Compound	Symmetry	Functional	Remark	Result
rhombohedral Bi6 Si1 Te10	No. 166	r2SCAN+rVV10	-	mean net atomic charge of Bi from Bader analysis 0.76 e; mean net atomic charge of Si from Bader analysis 0.47 e; mean net atomic charge of Te from Bader analysis -0.50 e
orthorhombic Cu3 S1 Te2	No. 63	r2SCAN	-	Fermi-level DOS including spin-orbit effects 0.32 per eV per atom
hexagonal C6 Cs2 N9 Na1	No. 176	r2SCAN	-	stiffness matrix element C11 23.5 GPa; stiffness matrix element C12 7.8 GPa; stiffness matrix element C13 11.2 GPa; stiffness matrix element C33 48.2 GPa; stiffness matrix element C44 3.4 GPa
tetragonal Fe1 Ru1 Zr2	No. 123	r2SCAN	-	maximum spin moment within an atomic sphere 1.43 μB
monoclinic Pb2 Rb2 Se1 Te2	No. 12	r2SCAN+rVV10 shifted to the HSE06 gap	-	static refractive index n(0) 2.70; clamped-ion dielectric permittivity ε(∞) 7.31; n(589 nm) 3.37; birefringence in the long-wavelength limit 0.482; Δn(589 nm) 0.948; photon energy at which the direct absorption coefficient reaches 1 μm⁻¹ 1.46 eV
monoclinic Al12 Ir1 Mg16	No. 8	r2SCAN	-	average QTAIM atomic volume of Mg 7.8 Å³; average QTAIM atomic volume of Ir 46.3 Å³; average QTAIM atomic volume of Al 32.2 Å³
cubic O3 Pb2 Rb2	No. 199	r2SCAN	-	mean net atomic charge of Rb from Bader analysis 0.82 e; mean net atomic charge of Pb from Bader analysis 1.12 e; mean net atomic charge of O from Bader analysis -1.29 e
YRu6As4	P-6m2	r2SCAN	-	average QTAIM atomic volume of Y 14.3 Å³; average QTAIM atomic volume of Ru 15.7 Å³; average QTAIM atomic volume of As 15.0 Å³
tetragonal Au1 Ni2 Y2	No. 127	r2SCAN	-	average QTAIM atomic volume of Y 15.0 Å³; average QTAIM atomic volume of Ni 18.3 Å³; average QTAIM atomic volume of Au 27.4 Å³
LiSb3O4Br2	Amm2	r2SCAN	-	convex hull distance ΔE_hull 20 meV/atom; atomization energy per atom 3.71 eV/atom; density 5.61 g/cm^3; ΔHf (incl. SOC) -1.370 eV/atom
monoclinic B1 Bi1 Cr1 O5	No. 15	r2SCAN+U	-	theoretical band gap of the insulating spin channel 2.56 eV
Hf3Zr2Rh3	Immm	r2SCAN	-	real part of the dielectric function at 633 nm -7.1; absorptive part ε2 of the complex permittivity for 633 nm light 24
Ti4C3O	Cmmm	r2SCAN	metallic, and in good metals electrons carry most of the heat	electronic thermal conductivity κe at 300 K estimated using the Wiedemann-Franz law 45 W/(m K); B/G 1.37; longitudinal elastic wave velocity (vl) 10.0 km s⁻¹; transverse sound velocity 6.11 km s⁻¹; average sound velocity 6.75 km s⁻¹; Debye temperature (ΘD) 933 K; theoretical minimum κL 2.7 W/(m K)
trigonal Np1 O6 U2	No. 164	r2SCAN+U	-	formation energy -3.72 eV/atom
monoclinic Mn1 Te4 V2	No. 12	r2SCAN	-	modulus of rigidity 27.6 GPa; Young's modulus 70.5 GPa; Poisson ratio 0.28; density 6.27 g/cm^3; bulk modulus 52.4 GPa; universal anisotropy index A^U 0.48
monoclinic LaVO2(IO3)4·H2O	No. 4	r2SCAN	-	mean net atomic charge of La from Bader analysis 2.35 e; mean net atomic charge of V from Bader analysis 2.29 e; mean net atomic charge of H from Bader analysis 0.63 e; mean net atomic charge of I from Bader analysis 2.72 e; mean net atomic charge of O from Bader analysis -1.12 e